First-principles data

PBEsol run on Hf2ZrN4 [C2/m] finished: electron effective mass = 0.58 m_e
AM05 run on SrSnS3 [C2/m] finished: electron effective mass = 0.75 m_e
mBJ run on CdMg3O4 [Cmmm] finished: electron effective mass = 0.38 m_e
r2SCAN+SOC run on InAl2P2N [P3m1] finished: electron effective mass = 0.12 m_e
r2SCAN run on Ag2CdSiTe4 [I-42m] finished: electron effective mass = 0.09 m_e
AM05 run on CsRbGa2O4 [I-4] finished: electron effective mass = 0.35 m_e
r2SCAN+rVV10 run on HgSc2Se2Te2 [C2] finished: electron effective mass = 0.42 m_e
r2SCAN run on CsRbAlInO4 [P2/m] finished: electron effective mass = 0.39 m_e
r2SCAN run on Hf2Nb3V3S12 [P1] finished: electron effective mass = 0.98 m_e
BEEF-vdW run on InAl3As3Sb [P3m1] (remark: doubtful: the gap is so narrow that the bands may be inverted) finished: electron effective mass = 0.05 m_e
PBEsol run on Ba6ZrSe5O3 [Fmm2] finished: electron effective mass = 0.40 m_e
SCAN run on CsNaSe [P-6m2] finished: electron effective mass = 0.28 m_e